Simulation summary

V4Ru4Ni5 in I4/m by GGA-PBEsol -> lowest optical phonon frequency at Γ (imaginary shown as negative) 84.63 cm^-1